Relaxed structures from a DFT study of these cases, among others:
- tricarbonyl(trimethylenemethane)ruthenium adsorbed on a full inhibitor layer of FC6H4NH2 (bound by FC6H4NH2 → C6H5NF* + ½ H2; 2.5 per nm²) on bare Ru(0001)
- the reaction Ru(tmm)(CO)3 → C7H5O3Ru* + H* (by C-H scission; Ru(tmm)(CO)3 = tricarbonyl(trimethylenemethane)ruthenium) at a full inhibitor layer of FC6H4NH2 (bound by FC6H4NH2 → C6H5NF* + ½ H2; 2.5 per nm²) on bare Ru(0001)
- the reaction [C6H5FN]* + Ru(tmm)(CO)3 → [C6H5FN]Ru(tmm)(CO)2* + CO (Ru(tmm)(CO)3 = tricarbonyl(trimethylenemethane)ruthenium) at a full inhibitor layer of FC6H4NH2 (bound by FC6H4NH2 → C6H5NF* + ½ H2; 2.5 per nm²) on bare Ru(0001)
- the reaction Ru(tmm)(CO)3 → Ru(tmm)(CO)2* + CO* (Ru(tmm)(CO)3 = tricarbonyl(trimethylenemethane)ruthenium) at a full inhibitor layer of FC6H4NH2 (bound by FC6H4NH2 → C6H5NF* + ½ H2; 2.5 per nm²) on bare Ru(0001)
- tricarbonyl(trimethylenemethane)ruthenium adsorbed on a full inhibitor layer of FC6H4NH2 (bound by FC6H4NH2 → C6H5NF* + ½ H2; 2.5 per nm²), less one molecule per cell, on bare Ru(0001)
- the reaction Ru(tmm)(CO)3 → Ru(tmm)(CO)2* + CO* (Ru(tmm)(CO)3 = tricarbonyl(trimethylenemethane)ruthenium) at a full inhibitor layer of FC6H4NH2 (bound by FC6H4NH2 → C6H5NF* + ½ H2; 2.5 per nm²), less one molecule per cell, on bare Ru(0001)
- the reaction Ru(tmm)(CO)3 → C7H5O3Ru* + H* (by C-H scission; Ru(tmm)(CO)3 = tricarbonyl(trimethylenemethane)ruthenium) at a full inhibitor layer of FC6H4NH2 (bound by FC6H4NH2 → C6H5NF* + ½ H2; 2.5 per nm²), less one molecule per cell, on bare Ru(0001)
- the reaction Ru(tmm)(CO)3 → Ru(tmm)(CO)3* (between the inhibitors; Ru(tmm)(CO)3 = tricarbonyl(trimethylenemethane)ruthenium) at a full inhibitor layer of FC6H4NH2 (bound by FC6H4NH2 → C6H5NF* + ½ H2; 2.5 per nm²), less one molecule per cell, on bare Ru(0001)

They can include metastable forms and reference structures, such as a clean host or a free molecule. Learned potentials proposed many of the starting structures, and made any amorphous part.

A slab (C24F4H20N4Ru100), relaxed in r2SCAN+rVV10 with the first 50 atoms held:
152
Lattice="13.485 0 0 -6.7425 11.6784 0 0 0 27.5" pbc="T T F"
Ru 0 1.557 6
Ru 2.697 1.557 6
Ru 5.394 1.557 6
Ru 8.091 1.557 6
Ru 10.788 1.557 6
Ru -1.349 3.893 6
Ru 1.348 3.893 6
Ru 4.045 3.893 6
Ru 6.742 3.893 6
Ru 9.439 3.893 6
Ru -2.697 6.229 6
Ru 0 6.229 6
Ru 2.697 6.229 6
Ru 5.394 6.229 6
Ru 8.091 6.229 6
Ru -4.046 8.564 6
Ru -1.349 8.564 6
Ru 1.348 8.564 6
Ru 4.045 8.564 6
Ru 6.742 8.564 6
Ru -5.394 10.9 6
Ru -2.697 10.9 6
Ru 0 10.9 6
Ru 2.697 10.9 6
Ru 5.394 10.9 6
Ru 1.348 0.779 8.126
Ru 4.045 0.779 8.126
Ru 6.742 0.779 8.126
Ru 9.439 0.779 8.126
Ru 12.136 0.779 8.126
Ru 0 3.114 8.126
Ru 2.697 3.114 8.126
Ru 5.394 3.114 8.126
Ru 8.091 3.114 8.126
Ru 10.788 3.114 8.126
Ru -1.349 5.45 8.126
Ru 1.348 5.45 8.126
Ru 4.045 5.45 8.126
Ru 6.742 5.45 8.126
Ru 9.439 5.45 8.126
Ru -2.697 7.786 8.126
Ru 0 7.786 8.126
Ru 2.697 7.786 8.126
Ru 5.394 7.786 8.126
Ru 8.091 7.786 8.126
Ru -4.046 10.121 8.126
Ru -1.349 10.121 8.126
Ru 1.348 10.121 8.126
Ru 4.045 10.121 8.126
Ru 6.742 10.121 8.126
Ru 8.086 1.515 10.232
Ru 10.791 1.541 10.245
Ru -1.348 3.895 10.238
Ru 6.726 3.904 10.204
Ru 9.468 3.906 10.194
Ru -0.016 6.238 10.244
Ru 8.081 6.231 10.249
Ru 4.04 8.548 10.238
Ru -1.357 8.562 10.23
Ru 1.341 8.552 10.24
Ru 6.734 8.572 10.238
Ru -2.709 10.887 10.227
Ru 0.002 10.915 10.242
Ru -0.002 1.548 10.275
Ru 5.41 1.545 10.27
Ru 2.671 1.558 10.251
Ru 1.336 3.888 10.253
Ru 4.029 3.895 10.253
Ru -2.692 6.225 10.262
Ru 2.699 6.239 10.255
Ru 5.388 6.23 10.258
Ru -4.046 8.571 10.251
Ru -5.399 10.914 10.279
Ru 2.683 10.915 10.258
Ru 5.401 10.901 10.257
Ru 8.103 3.127 12.18
Ru 4.028 0.837 12.294
Ru 12.141 0.785 12.302
Ru -0.021 3.102 12.282
Ru 10.807 3.119 12.336
Ru 2.7 3.186 12.342
Ru 5.457 3.165 12.287
Ru 3.987 5.422 12.336
Ru 6.722 5.415 12.335
Ru -1.365 5.467 12.292
Ru 1.277 5.475 12.318
Ru 9.444 5.483 12.305
Ru 8.123 7.74 12.261
Ru -2.686 7.756 12.284
Ru -0.044 7.82 12.278
Ru 2.676 7.819 12.288
Ru 5.431 7.797 12.314
Ru 1.349 10.087 12.273
Ru 4.002 10.102 12.314
Ru -1.269 10.162 12.299
Ru 9.421 0.774 12.41
Ru -4.059 10.035 12.428
Ru 6.696 10.063 12.351
Ru 1.312 0.802 12.485
Ru 6.675 0.799 12.654
N 6.437 4.07 14.015
H 1.509 6.352 13.962
N 3.35 4.361 14.104
N 6.111 8.804 14.087
N -1.064 11.228 14.084
C 7.614 3.266 14.221
C 8.915 3.876 14.205
H 4.072 10.554 14.214
C -2.456 11.447 14.287
C 3.721 1.07 14.425
C 10.152 3.129 14.415
H 8.95 4.968 14.386
C 1.44 0.047 14.521
C 8.721 1.051 14.54
C 2.263 1.208 14.499
C 9.979 1.703 14.499
C 7.463 1.815 14.456
H 6.872 8.284 14.518
C -3.29 10.268 14.461
C -4.698 10.401 14.536
H 4.123 3.886 14.558
C 1.265 5.451 14.644
C 3.86 9.518 14.606
H 4.35 1.871 14.795
H -2.809 9.368 14.83
H 5.998 4.429 14.864
C 4.968 8.682 14.868
H -0.575 10.792 14.864
H 1.851 2.096 14.96
H 10.926 3.563 15.041
C 2.34 4.624 15.024
H -5.274 9.623 15.015
H 8.706 0.121 15.093
F 11.033 1.036 15.058
H 1.77 9.894 15.071
F 0.269 0.134 15.234
H 6.71 1.555 15.204
H -0.655 6.277 15.193
C 2.645 9.288 15.273
C 0.155 5.612 15.477
C 4.848 7.679 15.848
H 5.696 7.03 16.04
C 2.565 8.283 16.209
C 2.298 4.011 16.284
C 3.657 7.483 16.524
H 3.122 3.379 16.602
C 0.128 4.94 16.68
F 1.398 8.084 16.856
C 1.193 4.163 17.112
H 3.551 6.71 17.274
F -0.948 5.072 17.484
H 1.145 3.681 18.08

A slab (C31F4H26N4O3Ru101), relaxed in r2SCAN+rVV10 with the first 50 atoms held:
169
Lattice="13.485 0 0 -6.7425 11.6784 0 0 0 27.5" pbc="T T F"
Ru 0 1.557 6
Ru 2.697 1.557 6
Ru 5.394 1.557 6
Ru 8.091 1.557 6
Ru 10.788 1.557 6
Ru -1.349 3.893 6
Ru 1.348 3.893 6
Ru 4.045 3.893 6
Ru 6.742 3.893 6
Ru 9.439 3.893 6
Ru -2.697 6.229 6
Ru 0 6.229 6
Ru 2.697 6.229 6
Ru 5.394 6.229 6
Ru 8.091 6.229 6
Ru -4.046 8.564 6
Ru -1.349 8.564 6
Ru 1.348 8.564 6
Ru 4.045 8.564 6
Ru 6.742 8.564 6
Ru -5.394 10.9 6
Ru -2.697 10.9 6
Ru 0 10.9 6
Ru 2.697 10.9 6
Ru 5.394 10.9 6
Ru 1.348 0.779 8.126
Ru 4.045 0.779 8.126
Ru 6.742 0.779 8.126
Ru 9.439 0.779 8.126
Ru 12.136 0.779 8.126
Ru 0 3.114 8.126
Ru 2.697 3.114 8.126
Ru 5.394 3.114 8.126
Ru 8.091 3.114 8.126
Ru 10.788 3.114 8.126
Ru -1.349 5.45 8.126
Ru 1.348 5.45 8.126
Ru 4.045 5.45 8.126
Ru 6.742 5.45 8.126
Ru 9.439 5.45 8.126
Ru -2.697 7.786 8.126
Ru 0 7.786 8.126
Ru 2.697 7.786 8.126
Ru 5.394 7.786 8.126
Ru 8.091 7.786 8.126
Ru -4.046 10.121 8.126
Ru -1.349 10.121 8.126
Ru 1.348 10.121 8.126
Ru 4.045 10.121 8.126
Ru 6.742 10.121 8.126
Ru 0.001 1.554 10.25
Ru 10.799 1.559 10.246
Ru -1.34 3.895 10.219
Ru 4.045 3.88 10.236
Ru 9.447 3.894 10.228
Ru -2.685 6.221 10.24
Ru 8.093 6.222 10.248
Ru -4.059 8.562 10.232
Ru -1.344 8.567 10.231
Ru 1.354 8.566 10.222
Ru -2.706 10.902 10.205
Ru 0.011 10.909 10.244
Ru 2.706 10.874 10.213
Ru 2.692 1.547 10.252
Ru 5.395 1.557 10.266
Ru 8.096 1.562 10.255
Ru 1.361 3.904 10.264
Ru 6.749 3.899 10.254
Ru 0.011 6.233 10.251
Ru 2.701 6.234 10.254
Ru 5.399 6.215 10.251
Ru 4.016 8.583 10.285
Ru 6.75 8.573 10.254
Ru -5.399 10.894 10.255
Ru 5.376 10.871 10.276
Ru 5.416 7.746 12.247
Ru 1.307 0.77 12.284
Ru 4.055 0.773 12.312
Ru 6.739 0.802 12.345
Ru 9.46 0.754 12.266
Ru 12.173 0.815 12.285
Ru 2.649 3.044 12.346
Ru -0.02 3.091 12.258
Ru 5.404 3.095 12.281
Ru 8.125 3.104 12.3
Ru 1.309 5.435 12.34
Ru 6.762 5.435 12.35
Ru -1.353 5.487 12.277
Ru 9.476 5.528 12.337
Ru -2.664 7.807 12.26
Ru -0.038 7.777 12.28
Ru 8.043 7.795 12.281
Ru -1.34 10.097 12.251
Ru 1.416 10.175 12.349
Ru 10.811 3.12 12.417
Ru 4.1 5.44 12.368
Ru -4.088 10.066 12.396
Ru 6.665 10.117 12.352
Ru 2.712 7.729 12.46
Ru 4.075 10.143 12.63
H 1.291 8.715 13.278
H 9.49 0.429 14.003
C 2.499 10.94 13.964
N 5.549 9.951 14.155
C -2.922 9.342 14.338
H 0.426 11.202 14.277
C 4.086 0.54 14.448
C 8.584 3.31 14.42
C 11.007 3.965 14.414
C 2.517 4.312 14.436
C 8.238 4.719 14.423
C 3.886 4.785 14.437
C -2.831 5.365 14.368
C 4.174 6.177 14.438
H 5.521 8.973 14.439
C -1.606 9.956 14.358
C -1.486 11.389 14.388
C -3.957 11.584 14.419
H 12.568 0.981 14.476
N 2.33 2.975 14.478
C 10.007 2.97 14.467
N 6.953 5.178 14.458
C 1.437 5.267 14.503
C 9.268 5.727 14.454
C 1.739 6.656 14.533
C 3.093 7.15 14.473
C -4.079 10.16 14.497
N 6.53 0.276 14.551
H 1.343 2.767 14.642
H 6.351 4.401 14.722
H -2.084 6.074 14.721
H -3.006 8.32 14.707
H 1.928 0.486 14.755
H 4.601 4.057 14.807
H 5.145 6.501 14.799
H 8.968 6.704 14.822
H -0.809 9.374 14.795
H 4.151 1.531 14.881
H 10.32 2.045 14.912
H 7.892 2.62 14.894
H 0.487 4.93 14.899
H 0.979 7.322 14.919
F -1.294 3.694 15.098
F -5.125 9.629 15.195
C 12.608 0.383 15.395
F 3.396 8.179 15.36
H 0.913 9.157 15.402
C 5.706 10.677 15.353
C 2.326 10.778 15.413
H 10.039 0.953 16.035
C 1.45 9.833 16.051
C 9.506 0.077 16.358
C 12.855 1.045 16.591
H -0.51 2.12 16.622
H 5.629 8.893 16.551
C 5.76 9.97 16.562
Ru 7.245 0.085 16.686
C 6.798 1.935 16.98
H 1.806 9.369 16.965
O 6.465 3.016 17.148
C -1.239 11.087 17.121
H 3.135 11.379 17.305
O -2.226 10.651 17.499
C 12.928 0.307 17.758
C 6.004 10.614 17.765
C 1.058 11.481 18.45
H 6.063 10.066 18.696
F -0.313 0.943 18.92
O 1.387 11.299 19.531

A slab (C31F4H26N4O3Ru101), relaxed in r2SCAN+rVV10 with the first 50 atoms held:
169
Lattice="13.485 0 0 -6.7425 11.6784 0 0 0 27.5" pbc="T T F"
Ru 0 1.557 6
Ru 2.697 1.557 6
Ru 5.394 1.557 6
Ru 8.091 1.557 6
Ru 10.788 1.557 6
Ru -1.349 3.893 6
Ru 1.348 3.893 6
Ru 4.045 3.893 6
Ru 6.742 3.893 6
Ru 9.439 3.893 6
Ru -2.697 6.229 6
Ru 0 6.229 6
Ru 2.697 6.229 6
Ru 5.394 6.229 6
Ru 8.091 6.229 6
Ru -4.046 8.564 6
Ru -1.349 8.564 6
Ru 1.348 8.564 6
Ru 4.045 8.564 6
Ru 6.742 8.564 6
Ru -5.394 10.9 6
Ru -2.697 10.9 6
Ru 0 10.9 6
Ru 2.697 10.9 6
Ru 5.394 10.9 6
Ru 1.348 0.779 8.126
Ru 4.045 0.779 8.126
Ru 6.742 0.779 8.126
Ru 9.439 0.779 8.126
Ru 12.136 0.779 8.126
Ru 0 3.114 8.126
Ru 2.697 3.114 8.126
Ru 5.394 3.114 8.126
Ru 8.091 3.114 8.126
Ru 10.788 3.114 8.126
Ru -1.349 5.45 8.126
Ru 1.348 5.45 8.126
Ru 4.045 5.45 8.126
Ru 6.742 5.45 8.126
Ru 9.439 5.45 8.126
Ru -2.697 7.786 8.126
Ru 0 7.786 8.126
Ru 2.697 7.786 8.126
Ru 5.394 7.786 8.126
Ru 8.091 7.786 8.126
Ru -4.046 10.121 8.126
Ru -1.349 10.121 8.126
Ru 1.348 10.121 8.126
Ru 4.045 10.121 8.126
Ru 6.742 10.121 8.126
Ru 10.795 1.555 10.243
Ru -1.339 3.899 10.226
Ru 4.043 3.879 10.239
Ru 9.445 3.895 10.229
Ru -2.688 6.223 10.249
Ru 5.4 6.212 10.247
Ru -4.048 8.563 10.235
Ru -1.347 8.564 10.24
Ru 1.353 8.569 10.225
Ru 6.76 8.571 10.242
Ru -2.7 10.901 10.207
Ru 0.011 10.909 10.25
Ru 2.709 10.887 10.216
Ru 2.693 1.547 10.252
Ru 0.009 1.559 10.25
Ru 5.398 1.559 10.264
Ru 8.092 1.56 10.261
Ru 1.362 3.905 10.262
Ru 6.749 3.896 10.252
Ru 0.014 6.231 10.261
Ru 2.696 6.23 10.252
Ru 8.1 6.215 10.255
Ru 4.022 8.59 10.266
Ru -5.392 10.897 10.256
Ru 5.384 10.875 10.274
Ru 5.409 7.757 12.226
Ru 1.305 0.772 12.284
Ru 4.066 0.776 12.312
Ru 6.74 0.794 12.344
Ru 9.451 0.751 12.282
Ru 12.179 0.823 12.284
Ru 2.659 3.04 12.347
Ru -0.021 3.09 12.266
Ru 5.392 3.111 12.285
Ru 8.092 3.107 12.342
Ru 10.82 3.115 12.317
Ru -1.346 5.493 12.286
Ru 6.746 5.49 12.337
Ru -2.663 7.796 12.283
Ru -0.042 7.758 12.289
Ru 8.075 7.8 12.267
Ru -1.322 10.092 12.259
Ru 6.686 10.101 12.346
Ru 1.294 5.45 12.402
Ru 4.09 5.444 12.352
Ru 9.49 5.519 12.365
Ru 2.718 7.745 12.389
Ru -4.074 10.082 12.392
Ru 1.428 10.174 12.352
Ru 4.101 10.108 12.595
H 1.308 8.697 13.266
H 9.983 0.241 13.909
C 2.579 10.92 13.944
N 5.565 9.847 14.135
C 10.504 4.86 14.348
C -2.822 9.337 14.329
H 0.495 11.248 14.293
C 9.112 2.803 14.414
C 10.437 3.403 14.354
C 7.932 3.576 14.448
C 3.876 4.804 14.436
C 8.027 5.018 14.444
C 4.032 6.21 14.408
C 2.894 7.112 14.403
H 5.486 8.863 14.39
C -1.522 9.971 14.375
C -1.419 11.403 14.402
C -3.897 11.552 14.424
C 4.137 0.53 14.45
H 12.809 0.808 14.524
N 2.422 2.895 14.496
C 2.539 4.235 14.461
N 6.874 5.721 14.475
C 9.322 5.65 14.501
C 1.564 6.511 14.49
C -4.001 10.126 14.489
N 6.588 0.316 14.552
C 1.391 5.108 14.554
H 1.447 2.641 14.666
H -2.028 5.29 14.666
H 7.086 6.707 14.654
H -2.878 8.301 14.672
H 1.981 0.436 14.769
H 9.035 1.796 14.777
H 7.01 3.137 14.81
H 4.691 4.184 14.798
H 4.955 6.616 14.799
H 0.758 7.149 14.838
H -0.713 9.39 14.79
H 4.182 1.523 14.879
H 0.467 4.685 14.939
H 9.37 6.656 14.908
F -5.028 9.57 15.203
F 11.354 2.834 15.253
F 3.122 8.122 15.345
C 12.782 0.203 15.435
C 5.755 10.52 15.36
C 2.412 10.828 15.395
H 0.941 9.254 15.471
H 10.266 0.957 15.891
C 1.503 9.944 16.082
C 9.683 0.134 16.277
H 5.474 8.726 16.514
C -0.422 0.815 16.647
C 5.719 9.783 16.551
Ru 7.385 0.225 16.678
H -0.213 1.876 16.706
H 1.875 9.488 16.993
C 7.099 2.095 17.102
C -1.103 11.306 17.169
H 3.291 11.468 17.244
O 6.932 3.155 17.491
O -2.1 10.911 17.567
C 13.051 0.048 17.797
C 6.003 10.376 17.771
C 1.242 11.6 18.42
H 5.992 9.807 18.692
F -0.152 0.632 18.978
O 1.581 11.396 19.493

A slab (C30F4H26N4O2Ru101), relaxed in r2SCAN+rVV10 with the first 50 atoms held:
167
Lattice="13.485 0 0 -6.7425 11.6784 0 0 0 27.5" pbc="T T F"
Ru 0 1.557 6
Ru 2.697 1.557 6
Ru 5.394 1.557 6
Ru 8.091 1.557 6
Ru 10.788 1.557 6
Ru -1.349 3.893 6
Ru 1.348 3.893 6
Ru 4.045 3.893 6
Ru 6.742 3.893 6
Ru 9.439 3.893 6
Ru -2.697 6.229 6
Ru 0 6.229 6
Ru 2.697 6.229 6
Ru 5.394 6.229 6
Ru 8.091 6.229 6
Ru -4.046 8.564 6
Ru -1.349 8.564 6
Ru 1.348 8.564 6
Ru 4.045 8.564 6
Ru 6.742 8.564 6
Ru -5.394 10.9 6
Ru -2.697 10.9 6
Ru 0 10.9 6
Ru 2.697 10.9 6
Ru 5.394 10.9 6
Ru 1.348 0.779 8.126
Ru 4.045 0.779 8.126
Ru 6.742 0.779 8.126
Ru 9.439 0.779 8.126
Ru 12.136 0.779 8.126
Ru 0 3.114 8.126
Ru 2.697 3.114 8.126
Ru 5.394 3.114 8.126
Ru 8.091 3.114 8.126
Ru 10.788 3.114 8.126
Ru -1.349 5.45 8.126
Ru 1.348 5.45 8.126
Ru 4.045 5.45 8.126
Ru 6.742 5.45 8.126
Ru 9.439 5.45 8.126
Ru -2.697 7.786 8.126
Ru 0 7.786 8.126
Ru 2.697 7.786 8.126
Ru 5.394 7.786 8.126
Ru 8.091 7.786 8.126
Ru -4.046 10.121 8.126
Ru -1.349 10.121 8.126
Ru 1.348 10.121 8.126
Ru 4.045 10.121 8.126
Ru 6.742 10.121 8.126
Ru 10.783 1.552 10.247
Ru -1.344 3.891 10.236
Ru 9.44 3.89 10.212
Ru -2.691 6.223 10.244
Ru 0.002 6.236 10.246
Ru 2.701 6.227 10.22
Ru -4.043 8.573 10.237
Ru -1.352 8.563 10.243
Ru 1.349 8.568 10.245
Ru 6.729 8.574 10.245
Ru -5.396 10.915 10.249
Ru -2.693 10.898 10.217
Ru -0.004 1.557 10.256
Ru 2.688 1.564 10.263
Ru 5.397 1.556 10.253
Ru 8.095 1.554 10.256
Ru 1.359 3.889 10.264
Ru 4.037 3.9 10.278
Ru 6.749 3.9 10.269
Ru 5.387 6.24 10.277
Ru 8.088 6.22 10.25
Ru 4.05 8.559 10.256
Ru -0.005 10.899 10.264
Ru 2.69 10.906 10.26
Ru 5.4 10.904 10.262
Ru 8.111 7.791 12.246
Ru 9.449 0.741 12.303
Ru 1.285 0.789 12.307
Ru 4.053 0.789 12.287
Ru 6.76 0.775 12.347
Ru 12.165 0.772 12.293
Ru -0.009 3.065 12.277
Ru 5.393 3.117 12.289
Ru 8.081 3.108 12.326
Ru 10.822 3.091 12.341
Ru 1.273 5.429 12.311
Ru 4.039 5.433 12.337
Ru -1.362 5.468 12.283
Ru 6.749 5.471 12.35
Ru 9.459 5.499 12.307
Ru -2.666 7.778 12.28
Ru -0.008 7.761 12.294
Ru 2.69 7.813 12.347
Ru -4.053 10.111 12.331
Ru 1.385 10.134 12.285
Ru 6.727 10.102 12.344
Ru 4.011 10.17 12.285
Ru 2.68 3.087 12.398
Ru 5.436 7.87 12.352
Ru -1.315 10.052 12.362
N 6.287 8.964 14.059
C 10.641 4.731 14.343
C 1.186 6.845 14.316
C -3.765 11.505 14.345
C 4.193 0.606 14.383
C 9.397 2.588 14.399
C 10.658 3.287 14.413
C 8.15 4.753 14.425
C 1.18 5.406 14.435
C 3.68 5.409 14.442
C 9.405 5.468 14.434
C 3.664 6.849 14.435
C 2.431 7.574 14.422
H 7.061 8.363 14.35
C -2.421 9.415 14.383
C -3.716 10.069 14.404
C -1.268 11.612 14.428
N 6.603 0.696 14.468
C 8.151 3.303 14.459
C 2.422 4.685 14.46
N 6.992 5.481 14.463
C -1.212 10.17 14.504
H 4.874 11.229 14.495
H 2.059 0.291 14.706
H 9.415 1.549 14.731
H 1.495 2.983 14.725
N 2.456 3.324 14.663
H -1.936 5.236 14.683
H 0.292 7.378 14.654
H -2.416 8.375 14.716
H 7.392 0.126 14.775
H 4.144 1.599 14.815
H 0.3 4.907 14.83
H 6.25 4.886 14.827
H 4.526 7.36 14.838
H 7.29 2.785 14.866
H 9.403 6.466 14.859
H -0.316 9.713 14.915
H 4.476 4.922 14.988
F 11.664 2.736 15.182
F 2.366 8.731 15.166
F -4.647 9.442 15.206
C 5.68 9.389 15.264
C 4.942 10.569 15.36
H 6.418 7.683 16.347
C 5.829 8.594 16.41
H 10.519 0.183 16.638
C 4.334 10.937 16.551
H 1.975 5.767 16.845
Ru 3.004 3.039 16.911
C 4.869 3.209 16.857
O 6.011 3.368 16.946
H 0.261 3.925 16.877
C 2.977 1.171 17.098
O 2.978 0.06 17.407
C 2.555 5.179 17.547
C 0.886 3.409 17.597
C 5.228 8.951 17.607
C 4.481 10.116 17.654
H 3.397 5.686 18.003
H 0.423 2.569 18.101
C 1.905 4.142 18.278
H 5.339 8.346 18.497
F 3.9 10.47 18.815
C 2.798 3.325 19.054
H 3.655 3.796 19.521
H 2.396 2.465 19.575

A slab (C25F3H21N3O3Ru101), relaxed in r2SCAN+rVV10 with the first 50 atoms held:
156
Lattice="13.485 0 0 -6.7425 11.6784 0 0 0 27.5" pbc="T T F"
Ru 0 1.557 6
Ru 2.697 1.557 6
Ru 5.394 1.557 6
Ru 8.091 1.557 6
Ru 10.788 1.557 6
Ru -1.349 3.893 6
Ru 1.348 3.893 6
Ru 4.045 3.893 6
Ru 6.742 3.893 6
Ru 9.439 3.893 6
Ru -2.697 6.229 6
Ru 0 6.229 6
Ru 2.697 6.229 6
Ru 5.394 6.229 6
Ru 8.091 6.229 6
Ru -4.046 8.564 6
Ru -1.349 8.564 6
Ru 1.348 8.564 6
Ru 4.045 8.564 6
Ru 6.742 8.564 6
Ru -5.394 10.9 6
Ru -2.697 10.9 6
Ru 0 10.9 6
Ru 2.697 10.9 6
Ru 5.394 10.9 6
Ru 1.348 0.779 8.126
Ru 4.045 0.779 8.126
Ru 6.742 0.779 8.126
Ru 9.439 0.779 8.126
Ru 12.136 0.779 8.126
Ru 0 3.114 8.126
Ru 2.697 3.114 8.126
Ru 5.394 3.114 8.126
Ru 8.091 3.114 8.126
Ru 10.788 3.114 8.126
Ru -1.349 5.45 8.126
Ru 1.348 5.45 8.126
Ru 4.045 5.45 8.126
Ru 6.742 5.45 8.126
Ru 9.439 5.45 8.126
Ru -2.697 7.786 8.126
Ru 0 7.786 8.126
Ru 2.697 7.786 8.126
Ru 5.394 7.786 8.126
Ru 8.091 7.786 8.126
Ru -4.046 10.121 8.126
Ru -1.349 10.121 8.126
Ru 1.348 10.121 8.126
Ru 4.045 10.121 8.126
Ru 6.742 10.121 8.126
Ru 10.792 1.553 10.245
Ru -1.35 3.888 10.234
Ru 9.444 3.891 10.227
Ru -2.692 6.221 10.246
Ru 2.699 6.23 10.24
Ru 8.092 6.224 10.246
Ru -4.051 8.563 10.237
Ru -1.35 8.568 10.25
Ru 1.344 8.569 10.227
Ru -5.4 10.898 10.243
Ru -2.698 10.898 10.233
Ru 5.393 1.549 10.261
Ru -0.013 1.563 10.257
Ru 2.695 1.556 10.258
Ru 8.095 1.557 10.257
Ru 1.359 3.899 10.258
Ru 4.038 3.895 10.255
Ru 6.745 3.901 10.266
Ru 0.003 6.229 10.251
Ru 5.392 6.226 10.267
Ru 4.045 8.564 10.252
Ru 6.747 8.565 10.261
Ru -0.009 10.905 10.253
Ru 2.695 10.892 10.258
Ru 5.394 10.899 10.26
Ru 1.338 0.794 12.262
Ru 4.047 0.784 12.345
Ru 6.79 0.789 12.343
Ru 9.439 0.764 12.266
Ru 12.171 0.78 12.326
Ru -0.013 3.103 12.267
Ru 5.389 3.105 12.284
Ru 8.09 3.129 12.305
Ru -1.376 5.467 12.278
Ru 6.738 5.462 12.349
Ru 9.481 5.522 12.349
Ru -2.662 7.799 12.27
Ru -0.001 7.76 12.278
Ru 2.683 7.811 12.336
Ru 5.421 7.77 12.274
Ru 8.075 7.794 12.277
Ru -4.056 10.092 12.337
Ru 1.364 10.117 12.267
Ru 4.025 10.137 12.323
Ru 6.737 10.091 12.319
Ru 2.664 3.068 12.351
Ru 10.788 3.1 12.418
Ru 1.264 5.448 12.364
Ru 4.062 5.452 12.391
Ru -1.305 10.051 12.379
C 1.32 6.603 14.336
C 5.342 10.901 14.278
C 8.327 3.367 14.44
C 10.803 3.732 14.444
C 8.126 4.803 14.429
C -2.901 5.164 14.359
C 3.815 6.452 14.435
C 2.612 7.283 14.369
C -2.284 9.477 14.358
C -3.569 10.168 14.375
C -3.556 11.621 14.409
C 4.409 0.677 14.463
N 6.812 0.696 14.491
C 9.685 2.848 14.482
N 2.403 3.033 14.49
C 2.42 4.388 14.453
C 3.72 5.034 14.49
C 1.218 5.185 14.491
N 6.882 5.366 14.466
C 9.256 5.699 14.46
C -1.057 10.196 14.506
C -1.071 11.642 14.455
H 7.6 0.09 14.725
C 12.672 0.505 14.699
H 0.264 0.61 14.695
H 12.088 1.414 14.748
H 1.448 2.715 14.67
H 6.218 4.646 14.74
H -2.07 5.789 14.693
H 0.472 7.215 14.658
H -2.317 8.436 14.688
H 5.712 8.757 14.67
C 6.16 9.745 14.669
H 3.448 9.802 14.732
H 7.241 9.804 14.722
C 3.935 10.767 14.68
H 3.304 11.647 14.669
H 2.302 0.428 14.808
H 9.084 6.702 14.839
H 4.709 6.91 14.847
H 4.392 1.678 14.878
H 7.549 2.746 14.878
H 0.311 4.727 14.872
H -0.166 9.707 14.892
H 9.838 1.887 14.96
H 4.493 4.439 14.962
F -1.58 3.397 15.237
F -4.436 9.591 15.322
F 2.602 8.278 15.377
Ru 5.347 10.883 16.437
C 11.127 0.514 17.438
C 4.698 9.381 17.431
C 6.978 11.053 17.42
O 10.544 1.316 18.007
O 4.319 8.479 18.019
O -5.525 11.174 17.992
